ωB97M-V//r2SCAN+rVV10 gives the reaction Ga(CH3)3(g) + NH2* → NH(Ga(CH3)2)* + CH4(g) (exchange with a surface group; the two bonds swap partners) at a surface Ga atom on otherwise hydrogen-covered GaN(0001) surface (θ(H) = 3/4, H adsorbed on a neighbouring Ga atom, in-plane cell area 1.05 nm²) (remark: not checked against measurements; other bonds change too; the surface rearranged as it relaxed) a net reaction energy including product desorption, from separated reactants to separated products of -0.97 eV, a pre-desorption reaction energy, from separated reactants to adsorbed products of -1.15 eV and a product desorption energy of 0.17 eV. r2SCAN+rVV10 gives wz-AlN:Mg,Hf with 16.7% Mg and 16.7% Hf as percentages of all cation sites ((0001) monodomain film, in-plane biaxial strain +2%, a single quasi-random Al₃₂Mg₈Hf₈N₄₈ configuration) (remark: not checked against measurements) a stiffness coefficient C11 of 293 GPa, a stiffness coefficient C12 of 126 GPa, a stiffness coefficient C13 of 121 GPa, a stiffness coefficient C33 of 178 GPa and a stiffness coefficient C44 of 113 GPa. rev-vdW-DF2 gives the Langmuir–Hinshelwood reaction between Mo(NH)Br₃* and H* giving Mo(NH)Br₂* and HBr* on Mo/N-terminated beta-Mo₂N(001) (remark: this method puts whole depositions too far uphill; the program warned about an electronic state) a reaction energy at infinite separation of the adsorbed species of 2.19 eV. harmonic transition-state theory on RPBE//rev-vdW-DF2 gives SiBrI₂_ads → SiBrI_ads + I_ads on silicon-terminated tetragonal WSi₂(112) a log10(kf/s⁻¹) at 200 °C of 11.9, a log10(kf/s⁻¹) at 300 °C of 12.0, a log10(kf/s⁻¹) at 400 °C of 12.0 and a log10 of the reverse rate constant in s⁻¹ at 300 °C, per site at unit coverages of 6.1.